At the OFR2 level, a Pt-for-Ni substitution (site 1 of 5) in Mo-Ni-Ga compound MoNi$_{14}$Ga (P4/mmm, No. 123) (on 1 of 28 sublattice sites) shows a density of states within about 0.4 eV of the Fermi level of 1.294 states/eV per atom, a spin polarisation near the Fermi level of -35.22 %, a net spin moment of the cell of 8.996 μB and a largest spin moment on one atom of 0.707 μB.